PBEsol gives MgSeTe2Zn2 (P3m1) (remark: doubtful) a mean electronic relative permittivity of 7.578, a mean lattice thermal conductivity at 300 K of 5.631 W/(m K), a lattice thermal conductivity across the c axis at 300 K of 5.964 W/(m K), a lattice thermal conductivity along the c axis at 300 K of 4.966 W/(m K), a mean lattice thermal conductivity at 300 K with a single isotope of each element of 5.795 W/(m K) and a long-wavelength refractive index (mean over directions) of 2.753.